Calculated properties

Compound  Space group  Method  Result
HfZrO4  No. 7  BEEF-vdW  ΔH_mix relative to HfO2 (P21/c) and ZrO2 (P21/c) 1.007 meV atom⁻¹
ScAgAl  No. 187  MACE-MPA-0 (machine-learned potential)  shear modulus (VRH average) 42.86 GPa; Young's modulus (Voigt–Reuss–Hill average) 107.4 GPa; C11 160.0 GPa; C12 60.10 GPa; C13 36.96 GPa; C33 93.97 GPa